According to PBEsol, Sr$_3$CoPtO$_6$ [R$\bar{3}$c, #167] has a formation energy of -1.95 eV per atom.

At the PET-OMat-S (machine-learned potential) level, MgYAg2 [P4/mmm] shows a formation energy of -0.28 eV per atom.

According to PET-OMAD-S+D3(BJ) (machine-learned potential), Rh8Al5Ga3 [P1] (P1 order with 50% unlike pairs) has a formation energy of -0.82 eV per atom.

At the r2SCAN level, Sc3VCo4 [R-3m] (remark: doubtful) shows a formation energy of -0.26 eV per atom.

At the HSE06 level, MnFe$_3$Ni$_8$ [Fmmm, #69] (remark: doubtful: it includes the strain energy of another functional's geometry) shows a formation energy of -0.16 eV per atom.

At the HSE06+D3(BJ) level, NbMoWReSe$_8$ [Pmm2, #25] shows a formation energy of -0.65 eV per atom.

At the LDA level, KGaTe$_2$ [Cccm, #66] (remark: doubtful: it includes the strain energy of another functional's geometry) shows a formation energy of -0.58 eV per atom.

At the PET-OMat-S (machine-learned potential) level, YCu$_2$Sb [P6$_3$/mmc, #194] shows a formation energy of -0.47 eV per atom.

At the LDA level, CsCu$_2$Br$_3$ [Cmcm, #63] shows a formation energy of -1.02 eV per atom.

At the r2SCAN level, CaLaGaSn [Amm2] shows a formation energy of -0.76 eV per atom.

At the TM level, Cu$_3$ZnAl$_2$ [Immm, #71] (remark: doubtful: it includes the strain energy of another functional's geometry) shows a formation energy of -0.17 eV per atom.

At the PBEsol level, Mo$_6$SnPb [P4/mmm, #123] shows a formation energy of 0.44 eV per atom.

According to LDA, Sn$_6$NO [R$\bar{3}$, #148] (remark: doubtful: it includes the strain energy of another functional's geometry) has a formation energy of 0.11 eV per atom.

At the LAK level, Au$_6$BBi$_2$ [Fm$\bar{3}$m, #225] shows a formation energy of 0.28 eV per atom.

At the HSE06+D3(BJ) level, Sb4S3 [R-3m] (remark: doubtful: it includes the strain energy of another functional's geometry) shows a formation energy of -0.17 eV per atom.

According to PET-OMat-S (machine-learned potential), Mo3Pd5 [Pmm2] has a formation energy of -0.03 eV per atom.

According to r2SCAN, Y$_3$Sc$_2$In$_2$N$_7$ [I4/mmm, #139] has a formation energy of -1.43 eV per atom.

At the HSE06 level, Ir$_4$In$_3$Sn$_3$ [P2/m, #10] shows a formation energy of -0.30 eV per atom.

At the PBEsol level, Nb4Ti4Ru4Al3Ga [P-43m] shows a formation energy of -0.34 eV per atom.

At the RPA@r²SCAN level, NbCo2B4 [Immm] shows a formation energy of -0.46 eV per atom.

At the MACE-MPA-0 (machine-learned potential) level, Ba$_2$Mg$_4$PdPt [Pm, #6] shows a formation energy of -0.51 eV per atom.

According to HSE06+D3(BJ), Nb$_2$CSe$_2$ [R$\bar{3}$m, #166] (initial space group R$\bar{3}$m) has a formation energy of -0.93 eV per atom.

According to BEEF-vdW, Cs$_2$CaClI$_3$ [Immm, #71] has a formation energy of -1.99 eV per atom.

At the PET-OMAD-S (machine-learned potential) level, HfS2Se2Ta [C2/m] (remark: doubtful: it includes the strain energy of another functional's geometry) shows a formation energy of -1.18 eV per atom.

At the mBEEF level, KInC$_2$O$_6$ [R$\bar{3}$, #148] (remark: doubtful: it includes the strain energy of another functional's geometry) shows a formation energy of -1.83 eV per atom.

According to RPA@PBEsol, Co2PtGeSi2 [P4/mmm] (remark: doubtful: it includes the strain energy of another functional's geometry) has a formation energy of -0.08 eV per atom.

At the PET-OMAD-S (machine-learned potential) level, CaAu4Ag2 [I4/mmm] shows a formation energy of -0.32 eV per atom.

At the SevenNet-0 (machine-learned potential) level, La$_2$SbSe [Imma, #74] shows a formation energy of -1.64 eV per atom.

According to PBEsol, Sr2YInTe4 [P2/m] has a formation energy of -1.29 eV per atom.

According to RPA@r²SCAN, V$_2$Nb$_3$MoC$_4$ [P3m1, #156] (remark: doubtful: it includes the strain energy of another functional's geometry) has a formation energy of -0.22 eV per atom.

According to MACE-MPA-0 (machine-learned potential), LiTiIrSi [F$\bar{4}$3m, #216] has a formation energy of -0.80 eV per atom.

At the PBEsol level, Pd2SiS6 [C2/m] (remark: doubtful: it includes the strain energy of another functional's geometry) shows a formation energy of -0.41 eV per atom.